Computed values

W₂B (I4/mcm, #140) | PBE | ΔEf: -0.26 eV atom⁻¹; vs lab value: formation enthalpy = -66.9 kJ/mol (tetragonal, 298 K)
Hf₃Ir₂Pt₇ (P4/mmm, #123) | r2SCAN | compression modulus: 260 GPa